{"formula": "terbium-doped HfO2 in the polar Pca2_1 phase, Tb on 6.25% of cation sites with compensating V_O on 1.56% of O sites", "case": "stress-free, one Hf30Tb2O63 SQS, monodomain, 1 = long axis, 3 = polarization direction with fluorite as the nonpolar reference", "xc": "r²SCAN", "remark": "not checked against measurements", "d33 piezoelectric coefficient [pm/V]": -1.7, "d31 piezoelectric coefficient [pm/V]": -3.3, "d32 piezoelectric coefficient [pm/V]": -1.9, "d15 piezoelectric coefficient [pm/V]": -3.3, "d24 piezoelectric coefficient [pm/V]": 6.6, "d33,f of a substrate-clamped film along the c axis [pm/V]": -3.26}
{"formula": "polar o-HfO2 co-doped on the cation sublattice with Sc (3.12%) and P (3.12%)", "case": "stress-free, one Hf30ScPO64 SQS, monodomain, 1 = long axis, 3 = polarization direction with fluorite as the nonpolar reference", "xc": "r²SCAN", "remark": "not checked against measurements", "d33 piezoelectric coefficient [pm/V]": -1.1, "d31 piezoelectric coefficient [pm/V]": -5.1, "d32 piezoelectric coefficient [pm/V]": -2.0, "d15 piezoelectric coefficient [pm/V]": -3.9, "d24 piezoelectric coefficient [pm/V]": 6.6, "d33,f of a substrate-clamped film along the c axis [pm/V]": -3.16}
{"formula": "polar o-HfO2 co-doped on the cation sublattice with Sr (3.12%) and Mo (3.12%)", "case": "stress-free, one Hf30SrMoO64 SQS, monodomain, 1 = long axis, 3 = polarization direction with fluorite as the nonpolar reference", "xc": "r²SCAN+rVV10", "remark": "not checked against measurements", "d33 piezoelectric coefficient [pm/V]": -2.2, "d31 piezoelectric coefficient [pm/V]": -4.9, "d32 piezoelectric coefficient [pm/V]": -1.7, "d15 piezoelectric coefficient [pm/V]": -3.2, "d24 piezoelectric coefficient [pm/V]": 7.6, "d33,f of a substrate-clamped film along the c axis [pm/V]": -4.09}
{"formula": "polar o-HfO2 co-doped on the cation sublattice with Si (3.12%) and Ce (3.12%)", "case": "stress-free, one Hf30SiCeO64 SQS, monodomain, 1 = long axis, 3 = polarization direction with fluorite as the nonpolar reference", "xc": "r²SCAN", "remark": "not checked against measurements; uncertain, as one strain is very soft", "d33 piezoelectric coefficient [pm/V]": -1.9, "d31 piezoelectric coefficient [pm/V]": -6.0, "d32 piezoelectric coefficient [pm/V]": -1.4, "d15 piezoelectric coefficient [pm/V]": -5.7, "d24 piezoelectric coefficient [pm/V]": 12.0}